crystal  method  remark  κAF at 600 K [W/(m K)]
amorphous Ge31Ga11Se58  r2SCAN+rVV10  a learned potential made the glass; this method failed its lab check; its conductivities tend to be low  0.197